We ran r2SCAN meta-GGA on a (112)-oriented B2Fe6Si surface (space group Immm, #71) and found that its work function is 4.52 eV. When Li3Nb3O12Te (space group P1, #1) is calculated with r2SCAN meta-GGA, the electronic permittivity by r2SCAN is 4.83. We ran r2SCAN meta-GGA on Al3LaO7Sr (space group Cmm2, #35) and found that its net moment is 0.00 μB/atom. We ran r2SCAN+U on Co2GaLi3O6 (space group P-3m1, #164) and found that its shear modulus is 100 GPa and its Young's modulus is 248 GPa.